Computed values

formula, symmetry, system, method, result
Ga5AlAs6, "R3, no. 146", (0001)-plane biaxial strain: +3.6%, PBE, length of lattice vector a 7.290 angstrom; unit cell dimension c 19.82 angstrom; D_calc 4.506 g/cm^3; average nearest-neighbour interatomic distance 2.513 angstrom; shortest Al–neighbor distance in the first coordination shell 2.503 angstrom; first-shell Al bond distance (max.) 2.543 angstrom
Pb2CGe, "P3m1, no. 156", -, PBEsol, elastic constant C33 98.54 GPa; elastic constant C44 17.87 GPa